trigonal Ba$_2$CaH$_6$ (P$\bar{3}$), element: H, temperature: 600, vacancies: 2 by PET-MAD, by classical dynamics → log10 of H's tracer diffusion coefficient (or its upper limit) at 600 K with 2% of its sites empty, in dynamics under a universal potential -5.72 cm²/s, log10 of H's ionic conductivity (or its upper limit) at 600 K with 2% of its sites empty, in dynamics under a universal potential -0.34 S/cm
CaLa4H14 (I4/m), element: H, temperature: 600, vacancies: 2 by PET-MAD, by classical dynamics → log10 of H's tracer diffusion coefficient (or its upper limit) at 600 K with 2% of its sites empty, in dynamics under a universal potential -5.49 cm²/s, log10 of H's ionic conductivity (or its upper limit) at 600 K with 2% of its sites empty, in dynamics under a universal potential -0.05 S/cm, activation energy of H's diffusion with 2% of its sites empty, in dynamics under a universal potential 0.29 eV
orthorhombic BaCaH$_4$ (Pmc2$_1$), element: H, temperature: 600, vacancies: 2 by PET-MAD, by classical dynamics (remark: an upper limit) → log10 of H's tracer diffusion coefficient (or its upper limit) at 600 K with 2% of its sites empty, in dynamics under a universal potential -5.79 cm²/s, log10 of H's ionic conductivity (or its upper limit) at 600 K with 2% of its sites empty, in dynamics under a universal potential -0.38 S/cm
rhombohedral CaY$_3$H$_{11}$ (R3m), element: H, temperature: 600, vacancies: 2 by PET-MAD, by classical dynamics (remark: an upper limit, from simulated cells that differ widely) → log10 of H's tracer diffusion coefficient (or its upper limit) at 600 K with 2% of its sites empty, in dynamics under a universal potential -5.96 cm²/s, log10 of H's ionic conductivity (or its upper limit) at 600 K with 2% of its sites empty, in dynamics under a universal potential -0.35 S/cm
hexagonal Ba$_2$SrH$_6$ (P$\bar{6}$2m), element: H, temperature: 600, vacancies: 2 by PET-MAD, by classical dynamics → log10 of H's tracer diffusion coefficient (or its upper limit) at 600 K with 2% of its sites empty, in dynamics under a universal potential -6.14 cm²/s, log10 of H's ionic conductivity (or its upper limit) at 600 K with 2% of its sites empty, in dynamics under a universal potential -1.01 S/cm, activation energy of H's diffusion with 2% of its sites empty, in dynamics under a universal potential 0.35 eV